| compound | symmetry | case | theory | remark | result | experiment |
|---|---|---|---|---|---|---|
| NaAg₃TiTe₄ | P4̄3m | Mg-on-Ag substitution, substitution level 1/12 | DFT-PBEsol | - | ΔE_sub -0.54 eV | - |
| Co₃GaAl₂ | P4/mmm | Hg-on-Ga substitution, substitution level 1/4 | DFT-r2SCAN | - | ΔE_sub 2.45 eV | - |
| BaY2S3 | P-3m1 | Sc substituting for Y, 1 in 8 | DFT-PBEsol | - | DOS within ~0.4 eV of EF 0.381 states/eV per atom | - |
| RhCu₂ | P3̄m1 | - | OFR2 | - | DOS within ~0.2 eV of EF 0.815 states/eV per atom; mean Fermi speed 3.870 10⁵ m/s | - |
| Sn₂Te₅(010) | C2/m | film thickness 4.3 Å | WC | - | electron affinity 3.79 eV | - |
| TaNbP₂ | Pc | neutral Nb vacancy defect (site 2 of 2), simulation box of 32 atoms | DFT-PBEsol | - | calculated energy of the lowest unoccupied state relative to the highest occupied state 0.000 eV | - |
| YPt2Al | R-3m | - | optB86b-vdW | - | DOS within ~0.4 eV of EF 0.475 states/eV per atom | - |
| Pd₂Ni(100) | C2/m | film thickness 9.8 Å | DFT (LDA) | doubtful: it includes the strain energy of another functional's geometry | specific surface energy 2.26 J/m^2 | - |
| ramsdellite-type TiO₂ | - | Cr-on-Ti substitution, substitution level 1/8 | r2SCAN+rVV10 | doubtful | calculated largest gap near EF 1.142 eV | TiO2 (TiO2(B)): band gap 3.0 eV (n-type) |
| CoPt₂Ni(100) | I4/mmm | film thickness 3.8 Å | PET-OMat-S (machine-learned potential) | - | specific surface energy 2.09 J/m^2 | - |
| MgCo₄Ga₃ | R3̄m | - | PET-OMat-S (machine-learned potential) | - | V/N 12.2 Å3/atom | - |
| Y₂RuFe₃(101̄0) | P6₃/mmc | film thickness 13.1 Å | DFT-HSE06 | - | DOS within ~0.2 eV of EF 0.446 states/eV per atom; spin polarization near the Fermi level -22.98 %; maximum local spin moment 3.162 μB | - |